A vacancy of Ti in rutile TiO2 (space group P42/mnm) (charge -1, spin 1/2, about C1 symmetry, nucleus: Ti with 6 O at 1.80 to 2.37 Å, 3.23 Å from the atom with the most spin) was studied in DD-PBE0 on HSE06 geometries (remark: this charge is never the stable one; the state is in doubt), where its isotropic ⁴⁷Ti hyperfine coupling a equals 0.29 MHz, its axial ⁴⁷Ti hyperfine coupling b (A∥ = a + 2b) equals -0.39 MHz, its quadrupole coupling eQVzz/h of ⁴⁷Ti equals 29.3 MHz and its net spin on the atom (in its Voronoi cell) equals 0.000 electrons.
Cu on Ti's site in tetragonal SrTiO3 (space group I4/mcm) (charge -2, spin 1/2, about C1 symmetry, nucleus: Ti with 6 O at 1.80 to 2.06 Å, 3.86 Å from the atom with the most spin) was studied in DD-PBE0 on HSE06 geometries (remark: hardly checked against measurements for such a metal; some of the distortion may be the host's own), where its isotropic ⁴⁷Ti hyperfine coupling a equals -3.51 MHz and its axial ⁴⁷Ti hyperfine coupling b (A∥ = a + 2b) equals -0.40 MHz.
The vacancy–titanium complex (VO–TiHf) in monoclinic hafnium dioxide (charge -1, spin 1/2, on the O site with 3 Hf at a mean 2.08 Å, about C1 symmetry, nucleus: Ti with 6 O at 2.04 to 2.41 Å, part of the defect and with the most spin) was studied in DD-PBE0 on HSE06 geometries (remark: transition-metal guests' couplings missed their lab check; much of the isotropic part may be the PAW potential's error; the orbital term is left out, and may be large), where its isotropic ⁴⁷Ti hyperfine coupling a equals 25.1 MHz.